1. chromium dinitride (CrN2) (P-6m2, no. 187), neutral N self-interstitial, supercell size: 36 atoms: r²SCAN total spin moment per cell 1 μ_B, max. atomic spin moment m_s 0.429 μ_B
2. YNa2KI6 (R3, no. 146), neutral vacancy on the Na sublattice (site 1 of 2), vs. pure elements, 30 atoms/cell: r²SCAN defect formation energy 3.89 eV